DFT results

orthorhombic Ni3B (nickel boride) (Cmcm), (100) face, 4.1 Å film by HSE06 => density of states within about 0.2 eV of the Fermi level 0.405 states/eV per atom
CaLa2Pt2 (P4/mbm), (100) surface, 11.9 Å film by MS-B86bl => density of states within about 0.2 eV of the Fermi level 0.876 states/eV per atom
cubic Y-Zn-In compound Y2ZnIn(110) slab (Fm-3m), 10.3 Å film by r2SCAN (remark: doubtful) => density of states within about 0.2 eV of the Fermi level 0.873 states/eV per atom
tetragonal Sr-Ni-Sn compound SrNi4Sn2(101) slab (I4/mcm), 5.5 Å film by PBEsol => density of states within about 0.2 eV of the Fermi level 0.843 states/eV per atom
trigonal Mg-Pd-In compound Mg2Pd4In3(11-20) slab (P-3m1), 9.1 Å film by r2SCAN => density of states within about 0.2 eV of the Fermi level 0.380 states/eV per atom
monoclinic Pd-Cu-In compound Pd4Cu3In2(100) slab (C2/m), 8.0 Å film by r2SCAN+SOC => density of states within about 0.2 eV of the Fermi level 0.433 states/eV per atom
Mn2Al (I4/mmm) by LDA => density of states within about 0.2 eV of the Fermi level 0.949 states/eV per atom, mean Fermi velocity 2.097 10⁵ m/s
YRh3P (I4mm) by r2SCAN => density of states within about 0.2 eV of the Fermi level 0.480 states/eV per atom